Task: estimate the HSE06 ΔSCF on r²SCAN+rVV10 geometries result for a surface Zn atom (bonded to 3 O, and to C of the adsorbate; 1.5 Å below the adsorbate-free surface's top heavy atom) beside intact adsorbed MgCp2 on clean amorphous InGaZnO4 (coverage 0.86 per nm²) (remark: its lab check passed, but had no case like this; one small patch, and a learned potential made the glass; partly dissociated, with a bond stretched by over 18%; its calibration, in a metal, may not carry over; at best metastable, as a reacted form is lower).
Answer: core-level Zn 2p3/2 binding energy (from the vacuum level of the adsorbate-free surface, calibrated to one measured line) 1027.48 eV